Calculated properties

A surface Hf atom (bonded to 7 O; 1.8 Å below the adsorbate-free surface's top heavy atom) beside intact adsorbed TaF5 on hydroxylated monoclinic HfO2(-111), with 2.3 terminal OH and 2.3 bridging OH per nm² (coverage 0.76 per nm²) was studied in HSE06 ΔSCF on r2SCAN+rVV10 geometries (remark: its lab check passed, but had no case like this; partly dissociated, with a bond stretched by over 18%; its calibration, in a metal, may not carry over; a bond of the surface opens; less sure for a transition metal in a compound), where its Hf 4f7/2 core-level binding energy (CLBE, from the surface's pre-adsorption vacuum level, aligned to one measured peak) equals 21.31 eV.